First-principles data

According to r2SCAN molecular dynamics, a recoiling Si atom in Si (Fd-3m) (bonded to 4 Si, 144-atom cell at 0 K, kicked about 3° off [221], 19° from pointing at a bonded neighbour, on a line that passes 0.8 Å from the Si atom 2.2 Å ahead) has a maximum PKA displacement at a recoil energy of 6.91 eV of 0.89 Å, a maximum PKA displacement at a recoil energy of 8.29 eV of 1.02 Å, a maximum PKA displacement at a recoil energy of 9.95 eV of 1.28 Å, a maximum PKA displacement at a recoil energy of 11.9 eV of 1.74 Å, a maximum PKA displacement at a recoil energy of 14.3 eV of 2.19 Å and a maximum PKA displacement at a recoil energy of 15.7 eV of 2.36 Å.